Computed values

Crystal; Space group; Case; Theory; Result
trigonal SnInAu; P3m1, #156; (11-20)-oriented surface, 5.6 Å thin film; PET-OMAD-S (machine-learned potential); surface energy 0.59 J/m2
hexagonal Ni6As2P; P-6, #174; -; PW91; volume 12.3 Å³/atom